DFT results

Task: estimate the optB88-vdW//r2SCAN+rVV10 result for the reaction [C2H3O]* + Ru(EtCp)2 → EtCp* + [C2H3O]Ru(EtCp)* (Ru(EtCp)2 = bis(ethylcyclopentadienyl)ruthenium) at a full inhibitor layer of acetic acid (bound by AcOH → C2H3O* + O* + ½ H2; 3.9 per nm²) on clean (110) surface of molybdenum (cell footprint 1.54 nm²) (remark: not checked against measurements; a product has no bond to the surface, and might desorb).
Answer: reaction energy before product desorption, relative to the separated reactants 0.89 eV